Calculated properties

## cubic O3Sc2, Zr-for-Sc substitution paired with a N-for-O substitution, charge 0, C1 symmetry, local vibrational mode: the only one
r2SCAN results
proportion of the vibrational mode's kinetic energy localised on the nitrogen of the defect: 0.63
vibration angle of the defect's N atom from a ⟨110⟩ direction: 9 degrees

## cubic In2O3, Si-for-In substitution paired with a F-for-O substitution, charge +2, C1 symmetry, local vibrational mode: the 2nd highest of 5
r2SCAN results
fraction of the mode's kinetic energy on an O atom 1.70 Å from the defect's Si (larger fraction of 2 such atoms): 0.35
proportion of the vibrational mode's kinetic energy localised on the silicon of the defect: 0.35
proportion of the vibrational mode's kinetic energy carried by an O neighbour 1.70 Å away from the Si of the defect (lesser share of 2 such neighbours): 0.14
mode kinetic energy fraction on O at 1.69 Å from the defect's Si: 0.08
vibration angle of the defect's Si atom from a ⟨100⟩ direction: 26 degrees

## cubic BAs in F-43m, C on As's site next to Si on B's site, charge 0, C3v symmetry, local vibrational mode: the 3rd highest of 9, mostly of atoms other than the defect's C and Si, 2-fold degenerate, in a phonon gap
r2SCAN results
mode kinetic energy fraction on the 4th-largest contributor of 5 nearby B atoms: 0.03
mode kinetic energy fraction on the 5th-largest contributor of 5 nearby B atoms: 0.02

## cubic O3Y2 in Ia-3, no. 206, H interstitial paired with a Hf-for-Y substitution, charge 0, C1 symmetry, local vibrational mode: the 3rd highest of 3
r2SCAN results
proportion of the vibrational mode's kinetic energy localised on the hydrogen of the defect: 0.94
vibration angle of the defect's H atom from a ⟨111⟩ direction: 5 degrees

## HfO4Zr in Pc, no. 7, Ta-for-Hf substitution paired with a N-for-O substitution, polar orthorhombic phase, Hf and Zr in alternate (001) planes, charge +2, at a 3-fold site of O, C1 symmetry, local vibrational mode: the only one
r2SCAN results
remark: may lie within the host's longitudinal optical band
proportion of the vibrational mode's kinetic energy localised on the nitrogen of the defect: 0.45
mode kinetic energy fraction on O at 1.54 Å from the defect's N: 0.32

## 2H-MoS2, Re-for-Mo substitution paired with a C-for-S substitution, 2H polytype, at the measured lattice, charge +1, Cs symmetry, local vibrational mode: the 3rd highest of 3
r2SCAN results
proportion of the vibrational mode's kinetic energy localised on the carbon of the defect: 0.86
fraction of the mode's kinetic energy on a Mo atom 2.02 Å from the defect's C atom (larger fraction of 2 such atoms): 0.06
fraction of the mode's kinetic energy on a Mo atom 2.02 Å from the defect's C atom (smaller fraction of 2 such atoms): 0.04
angle between the c axis and the displacement of the defect C atom: 21 degrees

## wurtzite GaN in P63mc, Al on Ga's site next to interstitial Be, charge +2, Cs symmetry, local vibrational mode: the 8th highest of 10 found about its light atoms, in a phonon gap
r2SCAN results
remark: further local modes may be missing
mode kinetic energy fraction on N at 1.68 Å from the defect's Be: 0.03
mode kinetic energy fraction on N at 1.67 Å from the defect's Be: 0.03
angle between the c axis and the displacement of the defect Al atom: 28 degrees

## α-Al2O3 in R-3c, C on Al's site next to a vacancy of Al, charge +2, C1 but nearly C3 symmetry, local vibrational mode: the 2nd highest of 3
r2SCAN results
remark: the ground state's spin is unsure
proportion of the vibrational mode's kinetic energy localised on the carbon of the defect: 0.74
fraction of the mode's kinetic energy on an O atom 1.29 Å from the defect's C (larger fraction of 2 such atoms): 0.13
proportion of the vibrational mode's kinetic energy carried by an O neighbour 1.29 Å away from the C of the defect (lesser share of 2 such neighbours): 0.10
angle between the c axis and the displacement of the defect C atom: 90 degrees

## OZn, Na-for-Zn substitution paired with a N-for-O substitution, charge -1, C3v symmetry, local vibrational mode: the highest of 2, 2-fold degenerate
r2SCAN results
proportion of the vibrational mode's kinetic energy localised on the nitrogen of the defect: 0.83
kinetic energy fraction of the mode localised on the largest contributor of the 3 Zn neighbours at 1.92 Å from the defect N: 0.03
kinetic energy fraction of the mode localized on the 2nd largest contributor of the 3 Zn neighbors at 1.92 Å from the defect N: 0.03
3rd highest kinetic energy distribution (KED) fraction among the 3 zinc atoms 1.92 Å from the defect's nitrogen: 0.03

## Ge, F interstitial paired with a substitutional N atom, at the measured lattice, charge 0, C1 but nearly Cs symmetry, local vibrational mode: the 2nd highest of 4
r2SCAN results
remark: the structure may be metastable in r2SCAN
proportion of the vibrational mode's kinetic energy localised on the nitrogen of the defect: 0.92
fraction of the mode's kinetic energy on a Ge atom 1.94 Å from the defect's N atom (larger fraction of 2 such atoms): 0.04
fraction of the mode's kinetic energy on a Ge atom 1.94 Å from the defect's N atom (smaller fraction of 2 such atoms): 0.04
vibration angle of the defect's N atom from a ⟨110⟩ direction: 1 degrees

## MgO in Fm-3m, B on Mg's site next to a vacancy of O, charge +2, Cs symmetry, local vibrational mode: the 2nd highest of 4
r2SCAN results
proportion of the vibrational mode's kinetic energy localised on the boron of the defect: 0.74
fraction of the mode's kinetic energy on an O atom 1.41 Å from the defect's B (larger fraction of 2 such atoms): 0.12
proportion of the vibrational mode's kinetic energy carried by an O neighbour 1.41 Å away from the B of the defect (lesser share of 2 such neighbours): 0.11
vibration angle of the defect's B atom from a ⟨110⟩ direction: 2 degrees

## ZnTe in F-43m, interstitial H, charge +1, C3v symmetry, local vibrational mode: the 2nd highest of 2, a bend or wag of H across its bonds to Te and Zn, 2-fold degenerate
r2SCAN results
remark: less sure, as it changed much with one k-point
proportion of the vibrational mode's kinetic energy localised on the hydrogen of the defect: 0.92

## monoclinic O2Zr, Ga-for-Zr substitution paired with a C-for-O substitution, charge +3, at a 3-fold site of O, C1 symmetry, local vibrational mode: the 3rd highest of 3, mainly a stretch of Ga-C
r2SCAN results
remark: may lie within the host's longitudinal optical band
fraction of the mode's kinetic energy on an O atom 1.27 Å from the defect's C (larger fraction of 2 such atoms): 0.38
proportion of the vibrational mode's kinetic energy carried by an O neighbour 1.27 Å away from the C of the defect (lesser share of 2 such neighbours): 0.31
proportion of the vibrational mode's kinetic energy localised on the carbon of the defect: 0.27
squared amplitude of the normalized mass-weighted eigenvector on a Ga atom 1.92 Å from the defect C: 0.02